Sc₇Sn intermetallic (Fm-3m); r2SCAN meta-GGA; formation energy -0.2 eV per atom
Bi3TeCl7 (P3m1); r²SCAN + SOC; r2SCAN gap with the coupling 1.72 eV